Formula & Space group & Case & Method & Remark & Surface formation energy [J/m²] \\
\hline
cotunnite-type barium chloride & - & (001) face, 18.7 Å slab & PBEsol+D3 & doubtful: it includes the strain energy of another functional's geometry & 0.42 \\
CSi3 & R3m & (11-20) surface, 8.5 Å film & PET-OMAD-S (machine-learned potential) & - & 0.99 \\